Computed values

When a Ge vacancy near the interface of a pseudomorphic Ge layer grown on Si(001) (depth 5.1 Å in Ge (interface 1), site coordinated by 4 Ge) is calculated with HSE06 (remark: one site in one model), the net spin polarization N↑ − N↓ in charge state -1 is 1 μ_B, the closest Ge–Ge distance across the vacancy at charge -1 is 2.79 Å and the maximum on-site spin moment from Hirshfeld partitioning, on Ge, charge state -1 is 0.16 μ_B.
When the reaction Si3H8* → SiH3SiH2* + SiH3* on Si-terminated TaSi2(10-12) precovered with 7.9 CH3O per nm² (1.53 nm² cell) is calculated with optB88-vdW//rev-vdW-DF2 (remark: the same calculation in rev-vdW-DF2 missed its lab check on clean surfaces' barriers; the layer has a lower arrangement that the search missed; the surface itself rearranges; counts from the reactant's rearranged layer; the top may be too high, as its layer is in a higher form than the reactant's; the search may have missed a lower arrangement of the layer; may include a further rebuilding of the surface; getting through the layer probably has a higher barrier; only an estimate, as no saddle converged), the Ea,app (from the gas-phase reactant) is 1.28 eV.
We ran harmonic transition-state theory on r²SCAN+rVV10//rev-vdW-DF2 on the reaction RhF6* → RhF5* + F* on Rh(111) precovered with 9.9 Si per nm² (1.01 nm² cell) (remark: the same calculation in rev-vdW-DF2 missed its lab check on clean surfaces' barriers; an adsorbed state may be short-lived; it may split as it lands; the slab's lower magnetic state isn't used; may be too fast, as any rise to the separated fragments isn't counted; further bonds break past the saddle) and found that its log10 of the forward rate coefficient in s⁻¹ at 200 °C is 12.0, its log10 of the forward rate coefficient in s⁻¹ at 300 °C is 12.2 and its log10 of the forward rate coefficient in s⁻¹ at 400 °C is 12.3.
We ran transition-state theory with Eckart tunneling on ωB97M-V//ωB97X-D3(BJ) on the gas-phase reaction Ni(dmap)2 + CH₃ → Ni(CH₃N(CH₃)CHCH(CH₃)O)(dmap) + CH₄ (dmap: 1-dimethylamino-2-propoxide) (remark: not checked against measurements) and found that its high-pressure-limit log₁₀(reaction efficiency per collision) at 100 °C is -9.4, its high-pressure-limit log₁₀(reaction efficiency per collision) at 200 °C is -8.4, its high-pressure-limit log₁₀(reaction efficiency per collision) at 300 °C is -7.7 and its high-pressure-limit log₁₀(reaction efficiency per collision) at 400 °C is -7.1.
When gaseous AlBr3(C2H4) (name: tribromo(ethylene)aluminium) is calculated with binary-encounter-Bethe (BEB) theory on Hartree-Fock orbitals with an ωB97M-V threshold (remark: this method missed its lab check), the peak total electron-impact ionisation cross-section is 19.0 Å².
We ran ωB97M-V//r²SCAN+rVV10 on the reaction ZnBr2* → ZnBr2(g) at the added Zn atom (originally bonded to 5 F) on ZnF2(110) with one added ZnF2 unit (1.65 nm² cell) (remark: not checked against measurements) and found that its etch product desorption energy is 1.74 eV.
We ran HSE06 on a Zr-on-Al substitution complexed with a Zn-on-Al substitution (Zr(Al)–Zn(Al)) in w-AlN (charge -1, spin 1/2, about Cs symmetry, nucleus: Al with 4 N at 1.84 to 1.90 Å, 3.26 Å from the atom with the most spin, mean of 2 alike) (remark: the sign means little, as η is near 1) and found that its ²⁷Al quadrupolar coupling constant is 2.86 MHz and its EFG asymmetry parameter η is 0.94.
When (CH₃)₃CNH₂* → CH₃C(CH₂)(CH₃)NH₂* + H*, Ir(111), 2.5 Me-amd nm⁻² precoverage (1.61 nm² cell, Me-amd: N,N'-dimethylacetamidinate) is calculated with harmonic transition-state theory on RPBE//rev-vdW-DF2 (remark: any barrier to entering the layer is left out; may be too fast, as any rise to the separated fragments isn't counted), the log10 of the reactive uptake coefficient at 300 °C, excluding site blocking by the layer is -22.2.
When a single W adatom on Mo(110) with Ru in a quarter of its top layer is calculated with transition-state theory on PBEsol with r²SCAN+rVV10's prefactor (remark: not checked against measurements; the added element's arrangement is assumed), the hopping rate per path in the easiest direction at 25 °C is 6.5e-09 s⁻¹, the hopping rate per path in the easiest direction at 100 °C is 8.7e-05 s⁻¹, the hopping rate per path in the easiest direction at 250 °C is 4.4 s⁻¹ and the hopping rate per path in the easiest direction at 400 °C is 1800 s⁻¹.
We ran LAK with a full core hole on r²SCAN geometries on an O atom (neighbours In at 2.13 Å (which has 6 O), In at 2.17 Å (5 O), In at 2.18 Å (5 O), In at 2.24 Å (5 O)) in amorphous In-Zn oxide (In:Zn = 2:1) (defect-free, quenched sample 2, 1 eV broadening, energy scale calibrated to ZnO's measured peak) (remark: such values missed their lab check; a learned potential made the glass) and found that its oxygen K-edge photoabsorption onset (defined by σ reaching 0.25 Mb) is 531.48 eV, its absorption-weighted mean photon energy ⟨E⟩ at the O K edge from 528 to 548 eV is 538.30 eV, its X-ray absorption peak energy Ep (O K edge, 1st of 3 peaks) is 533.2 eV, its O K-edge XAS peak position (peak 2 of 3) is 537.0 eV and its hν at O K-edge XAS peak 3 of 3 is 539.7 eV.
When Cu(100) + 11.8 F/nm² (adsorbed on the bare surface) (in-plane supercell area: 1.01 nm2) is calculated with RPBE//r²SCAN+rVV10 (remark: a rebuilt layer, which a real surface needn't reach; r2SCAN+rVV10 missed its lab check on level shifts), the WF is 6.30 eV and the ΔΦ relative to the unmodified surface is 1.96 eV.
We ran optB86b-vdW on r²SCAN geometries on V migration by the vacancy mechanism in Mo3Si [Pm-3n] (on Mo's site, paired with a vacancy of Mo) (remark: the same calculation in r2SCAN missed its lab check) and found that its Q at fixed vacancy concentration is 2.87 eV.